First-principles data

[HSE06 hybrid DFT] V_N–O complex near the interface of SiO2 with Si3N4, at a depth of 1.8 Å in amorphous Si3N4 from interface 1 (remark: one site in one model; shallow levels aren't counted): most stable defect charge state with the Fermi energy at the amorphous Si3N4 valence-band edge = 1 e, stable charge state with the Fermi level at the conduction band minimum of a-Si3N4 = -1 e